When an O(P)-Va(In) pair in In1 P1 (charge -2, C3v symmetry) is calculated with RPBE at r2SCAN's lattice (remark: the cell may be too small), the O–In separation averaged over 3 neighbours of the defect's oxygen atom (64-site supercell, single-k-point sampling) is 2.207 Å.